Simulation summary

Compound; Space group; Method; Computed bandgap [eV]
BaSi(BO3)2; R-3; r²SCAN; 5.5
CuCd2ScTe4; R-3m; HSE06; 1.6